Within DFT (PBEsol), the asymmetric 33.6° grain boundary (-2 -13 5)/(-3 -3 2) (Σ33) in bcc Mo (remark: not checked against measurements) is found to have a GB energy of 2.02 J/m2. Within DFT (PBEsol), the Σ61 (954)[-111] symmetric tilt grain boundary in bcc W (remark: the same calculation in r2SCAN missed its lab check) is found to have a GB energy of 1.840 J/m2. Within DFT (PBEsol), the Σ25 (534)[11-2] symmetric tilt grain boundary in CsCl-type IrAl (remark: not checked against measurements) is found to have a GB energy of 1.554 J/m2. the Σ13 [001] STGB with a (510) boundary plane in FCC Al was studied in DFT (PBEsol) (remark: the same calculation in r2SCAN missed its lab check), where its GB energy equals 0.566 J/m2. the (32-51) twin in WC-type TaN was studied in RPBE (remark: not checked against measurements), where its GB energy equals 2.548 J/m2. the (11-23)[1-100] symmetric tilt grain boundary in hcp Zr was studied in DFT (PBEsol) (remark: the same calculation in r2SCAN missed its lab check; a lower structure may exist; may depend on the cell's size; the boundary is a wide layer), where its GB energy equals 0.680 J/m2. Within DFT (PBEsol), the asymmetric 54.0° grain boundary (-2 -11 8)/(-4 -1 2) (Σ63) in fluorite CoSi2 (remark: not checked against measurements; may depend on the cell's size) is found to have a GB energy of 1.26 J/m2. the Σ41 (540)[001] symmetric tilt grain boundary in fcc Cu was studied in DFT (PBEsol) (remark: the same calculation in r2SCAN missed its lab check; a lower structure may exist; may depend on the cell's size), where its GB energy equals 0.610 J/m2. the Σ7 (321)[-111] symmetric tilt grain boundary in fcc Ir was studied in DFT (PBEsol) (remark: the same calculation in r2SCAN missed its lab check), where its GB energy equals 1.681 J/m2. the asymmetric 74° grain boundary (-2 -8 5)/(6 -2 9) in L10 TiAl was studied in RPBE (remark: not checked against measurements; a lower structure may exist; sensitive to the k-points), where its GB energy equals 0.74 J/m2. Within DFT (PBEsol), symmetric [1-210] tilt GB on the (30-31) plane in hcp Ru (remark: the same calculation in r2SCAN missed its lab check; a lower structure may exist; may depend on the cell's size) is found to have a GB energy of 1.833 J/m2. the Σ17 (334) boundary between NaCl-type MgO grains tilted symmetrically about [1-10] was studied in DFT (PBEsol) (remark: not checked against measurements), where its GB energy equals 2.158 J/m2.